Simulation summary

ωB97M-V/SMD//B3LYP-D4 with no outer waters gives [ReO3(H3SiO4)(H2O)2] in water (distorted octahedral, singlet, ligand bound by 1 O, protonated at O ×3; ligand, in any protonation state: silicate) an IAO charge on Re of 2.21 e, a partial charge of the coordinated H3SiO4 group in the intrinsic atomic orbital basis of -0.47 e, a ⟨q_IAO(O_oxo)⟩ of -0.66 e, an IAO charge per coordinated H2O (avg.) of 0.12 e and a partial charge on the most positive H atom from intrinsic atomic orbital analysis of 0.438 e.